DFT (PBE) predicts that the ordered ZnS0.6Se0.2Te0.2(100) surface (Imm2) (d_slab = 6.0 Å) has an E_surf of 0.34 J/m².
PBE+D3(BJ) predicts that the wurtzite germanium carbide(10-10) surface (P6_3mc) (hydrogen-terminated film, 14.1 Å thick) has an ionization potential (IP) of 4.36 eV.
DFT (PBEsol) gives ordered Sc0.25In0.25Al0.125Ga0.375N (C2/m) a mean Al–neighbor distance (6 nearest neighbors) of 2.093 Å and a mean Ga–neighbor distance (6 nearest neighbors) of 2.146 Å.
DFT (PBE) gives the (100) surface plane of molybdenum diphosphide (MoP2) (C2/m) (d_slab = 3.7 Å) a workfunction of 4.63 eV.
WC gives the TiRuTe(110) surface (F-43m) (d_slab = 8.6 Å) (remark: doubtful: it includes the strain energy of another functional's geometry) an E_surf of 1.48 J/m².
revPBE+D3(BJ) predicts that the (100) surface of MgCu2O3 (Pmmn) (8.1 Å film) has a max. atomic spin moment m_s of 0.000 μB.
MACE-MPA-0 (machine-learned potential) predicts that the Nb3B2(100) surface (P4/mbm) (d_slab = 12.3 Å) has an E_surf of 2.65 J/m².
PBE+D3(BJ) predicts that an isolated sheet of MoSSe (P-3m1) (number of layers: 1) has a cleaving energy of 0.54 J/m².
PBE+D3(BJ) gives an isolated sheet of indium monotelluride (InTe) (P6_3/mmc) (number of layers: 1) an ionization potential (IP) of 5.46 eV.
WC gives a Cd substitutional on Bi in Cu2BiSb (P-6m2) (12.5% Cd doping, -2% biaxial strain in the (0001) plane) a N(E) within ~0.4 eV of E_F of 0.393 states/eV per atom.
DFT (PBE) predicts that the ζ′-Ag2Ga(10-10) surface (d_slab = 13.6 Å) has an E_surf of 0.74 J/m².
r2SCAN+D3(BJ) predicts that Ga substituting for Si in HfSiN2O (P21) (1 in 6) has a total spin moment per cell of 1 μB and a max. atomic spin moment m_s of 0.428 μB.